First-principles data

formula  symmetry  system  functional  remark  result
titanium trialuminide (Al3Ti)  I4/mmm  TiAl3-type (D0_22), 0.2 at.% Ti-rich  r²SCAN + transition-state theory with r²SCAN vibrations  this method missed its lab check on diffusion in compounds; uses lower magnetic states in which it wasn't relaxed  Ea of Ti net-transport diffusivity (not tracer) at 300 °C, ⊥ c 3.19 eV; base-10 logarithm of the in-plane (basal) diffusion coefficient of Ti for net transport rather than tracer motion, in cm²/s, at 100 °C -46.3; base-10 logarithm of the in-plane (basal) diffusion coefficient of Ti for net transport rather than tracer motion, in cm²/s, at 300 °C -31.3; base-10 logarithm of the in-plane (basal) diffusion coefficient of Ti for net transport rather than tracer motion, in cm²/s, at 400 °C -27.1; basal-plane Arrhenius prefactor of the net-transport diffusivity of Ti, not tracer 0.0006 cm²/s; activation volume for net-transport (non-tracer) diffusion of Ti in the basal plane 1.01 atomic volumes
titanium disilicide (TiSi2)  Cmcm  off-stoichiometric, +0.2 at.% Si  RPBE + transition-state theory with r²SCAN vibrations  the same calculation in r2SCAN missed its lab check on diffusion in compounds; leaves out a mechanism that could be faster; a lower path may exist  Arrhenius activation energy of the c-axis mass-transport diffusion coefficient of Ti (not the tracer coefficient) at 300 °C 3.39 eV; log10 D_Ti (cm²/s) at 100 °C, ∥ c, net transport, not tracer -46.3; log10 D_Ti (cm²/s) at 300 °C, ∥ c, net transport, not tracer -30.3; log10 D_Ti (cm²/s) at 400 °C, ∥ c, net transport, not tracer -25.9
titanium monosilicide (TiSi)  Pnma  off-stoichiometric, +0.2 at.% Si  RPBE + transition-state theory with r²SCAN vibrations  the same calculation in r2SCAN missed its lab check on diffusion in compounds; leaves out a mechanism that could be faster; a lower path may exist  Arrhenius activation energy of the c-axis mass-transport diffusion coefficient of Ti (not the tracer coefficient) at 300 °C 2.85 eV; log10 D_Ti (cm²/s) at 100 °C, ∥ c, net transport, not tracer -43.2; log10 D_Ti (cm²/s) at 300 °C, ∥ c, net transport, not tracer -29.8; log10 D_Ti (cm²/s) at 400 °C, ∥ c, net transport, not tracer -26.1